DFT results

monoclinic La2 Pd1 Sn3 (No. 8) was studied in DFT (r2SCAN), where its principal component of the electric field gradient at the palladium site equals 3.05 ×10²¹ V/m², its EFG asymmetry (Pd) equals 0.65, its magnitude of the Pd quadrupole coupling constant equals 48.7 MHz and its highest nuclear quadrupole resonance frequency of palladium equals 13.6 MHz.
Within r²SCAN shifted to the HSE06 gap, monoclinic In2 Na2 O6 Pd1 (No. 12) is found to have a refractive index at 589 nm approximately along c* of 1.98, a RI at 589 nm (vibration direction 3° from a) of 2.21 and a refractive index along the b axis at 589 nm of 2.26.